compound	symmetry	theory	remark	E_form [eV per atom]
Ta2SiGe	No. 38	r²SCAN	-	-0.21
Ti4SnN2O	No. 187	WC	doubtful: it includes the strain energy of another functional's geometry	-1.72
NbCo2Cu	No. 123	SevenNet-0 (machine-learned potential)	doubtful: it relaxed to a cell whose proportions differ from the given one's by over 8%	0.03
InGa2AlAs4	No. 156	r2SCAN+D3(BJ)	-	-0.43
HfCu3Se3S	No. 160	PET-MAD-S 1.6 (machine-learned potential)	-	-0.65
TiNbNi2Zn2	No. 164	PET-OMat-S (machine-learned potential)	-	-0.27
Ti4Zr	No. 87	r2SCAN+D3(BJ)+SOC	-	0.09
HgZn3O4	No. 115	MACE-MPA-0 (machine-learned potential)	-	-1.24
SrTiPd2Al	No. 119	GGA-PBEsol	-	-0.54
Y3FeNi2	P4/mmm	GGA-PBEsol	-	-0.17
Hf6Mn3NiIr2	No. 71	LDA	doubtful: it includes the strain energy of another functional's geometry	-0.51
MgCd4Se5	No. 82	PET-OMAD-S (machine-learned potential)	-	-0.69
CsAg2Cl2I	No. 11	GGA-PBEsol	-	-0.97
MgZrRuAg	No. 99	GGA-PBEsol	-	-0.25
Mg4Pt2SnGe	No. 187	PET-MAD-S 1.6 (machine-learned potential)	-	-0.60
Hf3Se	No. 63	optPBE-vdW	-	-0.54
PbZn3SSe3	Pmm2	PET-OMat-S (machine-learned potential)	-	-0.59
NaRhS2	No. 164	WC	-	-0.82
In4GaP2As3	No. 160	r²SCAN	-	-0.38
In4GaAs2Sb3	No. 160	LDA	-	-0.13
Sn4TeSeS6	No. 160	PET-OMAD-S (machine-learned potential)	-	-0.37
In2Al2PAs3	No. 8	SCAN+rVV10	-	-0.45
Nb4Co3Ir5	No. 10	optB88-vdW	doubtful: it includes the strain energy of another functional's geometry	-0.28
Zr2Ru	I4/mmm	PET-OMAD-S (machine-learned potential)	-	-0.40